- an O vacancy with added Cl near the interface of orthorhombic Hf0.5Zr0.5O2(100) on amorphous SiO2, 0.7 Å into the orthorhombic Hf0.5Zr0.5O2 from interface 1: HISS (remark: one site in one model; the same calculation in HSE06 missed its lab check) thermodynamic transition level (+1/0) with respect to the valence band maximum of orthorhombic Hf0.5Zr0.5O2 5.93 eV, thermodynamic transition level (0/-1) with respect to the valence band maximum of orthorhombic Hf0.5Zr0.5O2 6.29 eV